[DD-PBE0 on HSE06 geometries] cubic Y2O3 [Ia-3], hydrogen interstitial paired with hafnium incorporated on the yttrium sublattice, charge -1, spin 1/2, on the Y site with 6 O at a mean 2.28 Å, about C1 symmetry, nucleus: Y with 6 O at 2.24 to 2.39 Å, 3.81 Å from the atom with the most spin (remark: hardly checked against measurements for such a metal; the orbital term is left out, and may be large; the isotropic part lacks core polarization): isotropic ⁸⁹Y hyperfine coupling a = -22.2 MHz, axial ⁸⁹Y hyperfine coupling b (A∥ = a + 2b) = -2.73 MHz
[RPBE//rev-vdW-DF2] decomposition of surface-bound CH3N(CH3)CH2CH2 to surface-bound N(CH3)2 and C2H4 on aluminum-terminated Ni2Al3(10-11) (remark: not checked against measurements): reaction energy (each species adsorbed separately) = -1.01 eV
[r²SCAN+rVV10] bare (010)-oriented β-Ga2O3 surface, Mo atom (bonded to 2 O and 2 Cl, and to 2 O of the surface) of intact adsorbed MoO2Cl2, surface coverage 0.73 nm⁻² (remark: the surface is metastable, as it has a lower form; at best metastable, as a reacted form is lower): shortest bond length Mo-O = 1.67 Å, longest bond length Mo-O = 1.76 Å, shortest bond length Mo-Cl = 2.56 Å, longest bond length Mo-Cl = 2.61 Å, shortest bond length Mo-O (to the surface) = 1.88 Å, longest bond length Mo-O (to the surface) = 2.17 Å
[r²SCAN+rVV10] Zn2SiO4 glass, reaction Zn-O + HF → Zn-F + H-O of one molecule with one Zn-O bond, one 2.09 Å bond picked as representative, attacked Zn with 4 O and leaving O with 1 Si + 3 Zn at 89°/104°/121° to the bond, unexposed site (remark: a learned potential made the glass): Bader charge of the attacked Zn = 1.33 e, Bader charge of the leaving O = -1.48 e
[ωB97M-V//ωB97X-D3(BJ)] the gas-phase dissociation Mg(SiMe3)Cl⁻ → MgCl⁻ + SiMe3 (remark: not checked against measurements): dissociation energy at 0 K = 1.44 eV
[RPBE//rev-vdW-DF2] the reaction Ni(CH2CHCH2)(Cp)* → Ni(CH2CHCH)(Cp)* + H* on Si-terminated NiSi2(111) precovered with 5.2 I per nm², 1.15 nm² cell (remark: the barrier may be too high, as the path starts above the reactants' lowest state; the barrier may be too low, as DFT didn't follow the whole path; the reactant is unbound in this method, so this means little): activation barrier from the adsorbed reactant = 1.49 eV
[r2SCAN meta-GGA] hafnium zirconium oxide (HfZrO4) [Cmmm], palladium interstitial: Bader charge of the Pd atom (defect charge +4) = 1.38 e, Bader charge of the Pd atom (defect charge +3) = 1.12 e, Bader charge of the Pd atom (defect charge +2) = 0.78 e, Bader charge of the Pd atom (defect charge +1) = 0.43 e, Bader charge of the Pd atom (defect charge 0) = 0.05 e, Bader charge of the Pd atom (defect charge -2) = -0.65 e
[LDA on r²SCAN+rVV10 geometries] a free-standing (100) film of 6 cation layers cut from cubic (Fm-3m) HfO2, with 1 H2O taken up on each face per 25 Å² cell (remark: not checked against measurements; the film left that phase as it relaxed, and what it became depends on the search): excess energy per surface area (mean of both faces, relative to the crystal and free H2O at 0 K) = -0.065 J/m², energy relative to the bulk monoclinic (P21/c) phase and free H2O at 0 K = 148.9 meV per cation
[transition-state theory with Eckart tunneling on PBE0-D3(BJ)//ωB97X-D3(BJ)] gas-phase reaction MoCl2F2 + HF → MoClF3 + HCl (remark: the same calculation in ωB97M-V missed its lab check on rates): log10 of the rate constant in cm³ molecule⁻¹ s⁻¹ (100 °C, high-pressure limit) = -19.7, log10 of the rate constant in cm³ molecule⁻¹ s⁻¹ (200 °C, high-pressure limit) = -18.3, log10 of the rate constant in cm³ molecule⁻¹ s⁻¹ (300 °C, high-pressure limit) = -17.4, log10 of the rate constant in cm³ molecule⁻¹ s⁻¹ (400 °C, high-pressure limit) = -16.7
[DLPNO-CCSD(T)/CBS//B3LYP-D4 plus ωB97M-V/SMD solvation with no outer waters] binding of C2H5NO2 to aqueous [TaO(OH)4(H2O)]⁻, giving [TaO(C2H4NO2)(OH)3]⁻ with release of 2 H2O, ligand, in any protonation state: acetohydroxamate (remark: not checked against measurements, and ωB97M-V/SMD's mean absolute error on binding constants is 9.3 log units): log10 of the equilibrium constant at 25 °C = 9.7
[r2SCAN meta-GGA] amorphous In-Ga-Zn-O (In:Ga:Zn = 3:1:1), O atom (bonded to 3 In; 3.91 Å from the defect) at an O vacancy (charge +2; the missing O was bonded to 2 In and 2 Zn; nearest metals Zn at 2.1 Å, In at 2.2 Å, In at 2.4 Å, Zn at 3.1 Å and In at 3.8 Å) (remark: not checked against measurements; a learned potential made the glass; without the cell's charged background, about 0.2 eV higher per unit of positive charge; with the core hole its sign may differ): initial-state O 1s binding-energy shift (relative to its element's mean in the defect-free film) = 0.09 eV, initial-state O 1s binding-energy shift (relative to the same atom without the defect) = 0.15 eV
[RPBE on rescaled r²SCAN geometries] molybdenum silicide (MoSi2) [I4/mmm], one Cl atom captured by the Mo monovacancy (remark: not checked against measurements): log10 of the vacancies per host atom needed to trap half of the Cl (100 °C) = -72.4, log10 of the vacancies per host atom needed to trap half of the Cl (400 °C) = -40.4, log10 of the vacancies per host atom needed to trap half of the Cl (800 °C) = -25.4
[r²SCAN+rVV10] substrate-free Hf0.5Zr0.5O2 film with a thickness of 6 cation layers, cut parallel to the (001) plane of the polar Pca21 crystal, c-axis polar, Hf and Zr planes alternating, (1×2) cell, 2 OH⁻ adsorbed at the positive polar face and 2 H⁺ at the negative polar face, 2 Ga substituted for Hf and 1 O vacancy in each 53 Å² cell, dopants in the first cation layer of the negative polar face (remark: not checked against measurements; includes a lasting rearrangement of the host; sensitive to the arrangement of H): change on doping in the vacuum-level step (polarization's positive face minus polarization's negative face) = 0.02 eV
[PBEsol at r²SCAN's lattice] ZB GaAs, nitrogen interstitial, charge +1, Cs symmetry, local vibrational mode: the 3rd highest of 3 (remark: the structure may be metastable in r2SCAN; may lie within the host's longitudinal optical band): harmonic wavenumber (64-site cell, one k-point) = 302 cm-1
[HSE06 on r²SCAN geometries] amorphous In-Ga-Zn-O (In:Ga:Zn = 3:1:2), Zn atom (bonded to 4 O; 2.95 Å from the defect) at an O vacancy (charge +2; the missing O was bonded to 2 In and 1 Zn; nearest metals Zn at 2.2 Å, In at 2.6 Å, In at 2.6 Å, Zn at 2.9 Å and In at 3.1 Å) (remark: such values missed their lab check; a learned potential made the glass): quadrupole coupling C_Q of ⁶⁷Zn = 20.3 MHz
[optB88-vdW//rev-vdW-DF2] Si2H6(ad) → 2 SiH3(ad) on Mo(321) (N(CH3)2 precoverage: 3.6 nm⁻²), 1.11 nm² of surface per periodic cell (remark: not checked against measurements; an adsorbed state may be short-lived; only a state on top of the layer, and a chemisorbed one may have been missed; it may split as it lands): reaction energy (each species adsorbed separately) = -2.55 eV